Simulation summary

compound, symmetry, theory, mass per unit volume [g/cm^3], cohesive energy E_c [eV atom⁻¹], measured
BrF5, Cmc2_1, r2SCAN+rVV10, 3.39, 2.02, density 3.09 g/cm³ (212 K)